Calculated properties

triclinic PdTi$_{2}$S$_{6}$ (palladium titanium sulfide) in P$\bar{1}$
functional: r2SCAN+rVV10
24 component of the elastic stiffness tensor in Voigt notation: -5.9 GPa
25 component of the elastic stiffness tensor in Voigt notation: 1.7 GPa
26 component of the elastic stiffness tensor in Voigt notation: 0.4 GPa
34 component of the elastic stiffness tensor in Voigt notation: -20.8 GPa
35 component of the elastic stiffness tensor in Voigt notation: -5.6 GPa
36 component of the elastic stiffness tensor in Voigt notation: 4.1 GPa